Calculated properties

Within r2SCAN meta-GGA, Cs4SnO4 (1 1 -1) (C2/c) is found to have an E_surf of 0.27 J/m^2.

Ba2Pd (1 1 1) (Fd-3m) was studied in r2SCAN meta-GGA, where its E_surf equals 0.36 J/m^2.

Within r2SCAN meta-GGA, the (0001) surface of CaTiSiF2 (P3m1) (remark: may be polar) is found to have an E_surf of 0.38 J/m^2.

V2WO8 (0 0 1) (Cm) was studied in r²SCAN+rVV10 (remark: may be polar), where its E_surf equals 0.44 J/m^2.

Zr5SnTe2 (1 1 1) (I4/mcm) was studied in r²SCAN+rVV10, where its E_surf equals 1.35 J/m^2.

Within r2SCAN meta-GGA, the (13-1) surface of NaCu3Hf2O6 (C2/m) is found to have an E_surf of 0.88 J/m^2.

Within r²SCAN+rVV10, SnSb2Te4 (01-18) (R-3m) is found to have an E_surf of 0.42 J/m^2.

The (2 0 1) surface plane of LuYO2(O2) (Cm) was studied in r2SCAN meta-GGA, where its E_surf equals 1.13 J/m^2.

Within r²SCAN+rVV10, Sr2HgAs2 (0 1 1) (Cmc2_1) is found to have an E_surf of 0.80 J/m^2.

The (001) surface of KNaGa2Sb8 (Pmn21) was studied in r²SCAN+rVV10 (remark: may be polar), where its E_surf equals 0.53 J/m^2.

Within r2SCAN meta-GGA, SnGeAs3P (0 1 1) (P2) (remark: may be polar) is found to have an E_surf of 0.52 J/m^2.

LaY3Rh3PtSbTe3 (0001) (R3m) was studied in r²SCAN+rVV10 (remark: may be polar), where its E_surf equals 1.28 J/m^2.

The (101) surface of V2Mo (I4/mmm) was studied in r2SCAN meta-GGA, where its E_surf equals 2.93 J/m^2.

NbW3 (1 1 0) (Pm-3n) was studied in r2SCAN meta-GGA, where its E_surf equals 3.02 J/m^2.

Within r2SCAN meta-GGA, Bi2ZrTiO7 (1 0 1) (P4_1) is found to have an E_surf of 0.96 J/m^2.

Within r²SCAN+rVV10, KZnInSbAs (2 1 0) (Pnma) is found to have an E_surf of 0.62 J/m^2.

The (10-17) surface of Cr3Re2C4 (R3m) (no spin) was studied in DFT (PBEsol), where its E_surf equals 3.51 J/m^2.

HgNiO3 (10-14) (R-3) (treated as non-magnetic) was studied in r²SCAN+U (remark: may be polar), where its E_surf equals 1.05 J/m^2.

Within r2SCAN meta-GGA, the (210) surface of PbTiO3 (P4122) is found to have an E_surf of 0.86 J/m^2.

Within r²SCAN+rVV10, Li7MgCu4Ge3Si (02-21) (R3m) is found to have an E_surf of 0.92 J/m^2.

LaMg3Sb5Se6S6 (1 0 -1) (Cm) was studied in r2SCAN meta-GGA, where its E_surf equals 0.25 J/m^2.

Within r2SCAN meta-GGA, the (001) surface of Ta3Mo4Re2Fe (P4/mmm) is found to have an E_surf of 3.10 J/m^2.

Na2SnGeBr6 (11-26) (R3) was studied in r²SCAN+rVV10, where its E_surf equals 0.20 J/m^2.

The (311) surface of Li2PdAg (Fm-3m) was studied in r2SCAN meta-GGA, where its E_surf equals 0.97 J/m^2.

The (101) surface of TlAuS2 (I-42d) was studied in r²SCAN+rVV10 (remark: perhaps lowered by a distortion), where its E_surf equals 0.29 J/m^2.

Within r2SCAN meta-GGA, BaCaPCl (11-20) (R3m) is found to have an E_surf of 0.67 J/m^2.

TlBi2AuTe4 (0001) (R-3m) was studied in r²SCAN+rVV10 (remark: perhaps lowered by a distortion), where its E_surf equals 0.38 J/m^2.

MoTcB4 (0 1 2) (Pmmn) was studied in r2SCAN meta-GGA, where its E_surf equals 3.10 J/m^2.

Within r2SCAN meta-GGA, CaLa3Rh4O14 (0001) (R-3m) is found to have an E_surf of 1.07 J/m^2.

WMo3As8Te8 (10-13) (P3m1) was studied in r²SCAN+rVV10 (remark: may be polar), where its E_surf equals 0.59 J/m^2.

Within r²SCAN+D4, the (10-17) surface of TaW6 (R-3m) is found to have an E_surf of 3.73 J/m^2.

silicon carbide (10-12) (P-3m1) was studied in r2SCAN meta-GGA (remark: may be polar), where its E_surf equals 3.10 J/m^2. Experiment gives SiC (hexagonal, P63mc) a mean surface energy of 3 J/m².